According to HSE06, Li<sub>2</sub>CrO<sub>2</sub>F (P-3m1, #164) (remark: not the ground state) has a cell length a of 2.902 Å and a c lattice constant of 7.065 Å.
According to r²SCAN, MgCd3Hg2Te6 (P3m1) has a cell length a of 4.627 Å and a c lattice constant of 22.73 Å.
According to r²SCAN, Al-site In (site 3 of 4) in Ag<sub>2</sub>Cu<sub>3</sub>Al<sub>2</sub> (P3m1, #156) (25% In) has a cell length a of 2.852 Å, a c lattice constant of 29.62 Å, an average of the 12 shortest interatomic distances from the doping site of 2.818 Å and a ΔV/V (per-atom volumes) of 4.251 %.
According to r²SCAN, Al-site Sn in SrAlSi<sub>2</sub> (P-3m1, #164) (25% Sn) has a cell length a of 4.175 Å, a c lattice constant of 12.48 Å, an average of the 4 shortest interatomic distances from the doping site of 2.600 Å and a ΔV/V (per-atom volumes) of 2.917 %.
According to r²SCAN, Ir4Rh (R-3m) has a cell length a of 2.712 Å, a c lattice constant of 33.21 Å, a crystal density of 20.52 g/cm^3, a nearest-neighbor distance averaged over all atoms of 2.709 Å and a shortest interatomic contact of 2.709 Å.
According to r²SCAN, Nb-site In in Nb<sub>3</sub>Te (Pm-3n, #223) (1 in 24) has a cell length a of 5.295 Å, an average of the 14 shortest interatomic distances from the doping site of 3.122 Å and a ΔV/V (per-atom volumes) of 1.525 %.
At the HSE06 level, Ba2MgN6Ge6O6 (R-3) shows a cell length a of 8.202 Å, a c lattice constant of 16.55 Å, a crystal density of 4.726 g/cm^3, a nearest-neighbor distance averaged over all atoms of 1.857 Å and a mean interatomic distance between barium and its 6 nearest neighbouring atoms of 2.848 Å.
Experimentally, NbNi2Sn (Fm-3m) has a = 6.162 Å (AlCu2Mn type, powder) and a density of 9.34 g/cm³ (AlCu2Mn type, powder, X-ray density). According to r²SCAN, NbNi2Sn (Fm-3m) has a cell length a of 6.149 Å, a crystal density of 9.399 g/cm^3, a nearest-neighbor distance averaged over all atoms of 2.663 Å and a shortest interatomic contact of 2.663 Å.
At the r²SCAN level, MoTiV$_2$O$_8$ (Immm) shows a cell length a of 5.838 Å, a lattice parameter b of 6.496 Å, a c lattice constant of 6.551 Å, a crystal density of 4.995 g/cm^3, a nearest-neighbor distance averaged over all atoms of 1.946 Å and a shortest interatomic contact of 1.923 Å.
At the r²SCAN level, Cu-site Zr in β-PdCu (1 in 16) shows a cell length a of 3.004 Å, an average of the 8 shortest interatomic distances from the doping site of 2.655 Å and a ΔV/V (per-atom volumes) of 2.087 %.
According to r2SCAN+rVV10, Rh-site Pd in AgRhF<sub>4</sub> (Cmmm, #65) (12.5% Pd) has a cell length a of 7.400 Å, a lattice parameter b of 7.445 Å, a c lattice constant of 3.135 Å, an average of the 6 shortest interatomic distances from the doping site of 2.080 Å and a ΔV/V (per-atom volumes) of 0.028 %.
At the r²SCAN level, Al-site Ga (site 5 of 5) in ordered AlP<sub>0.8</sub>Sb<sub>0.2</sub> (Cm, #8) (1 in 25) shows a cell length a of 13.15 Å, a lattice parameter b of 3.966 Å, a c lattice constant of 9.721 Å, an average of the 4 shortest interatomic distances from the doping site of 2.475 Å and a ΔV/V (per-atom volumes) of -0.065 %.